formula & case & functional & remark & energy change on moving the defect from bulk TiSi2 to the boundary (negative if energetically favourable) [eV] \\
\hline
diffusion of the pair of substitutional Mg and a vacancy on Ti sites along the (011) twin boundary in C54 TiSi2 & with a the shortest axis and c the longest & r2SCAN & not checked against measurements & -1.25 \\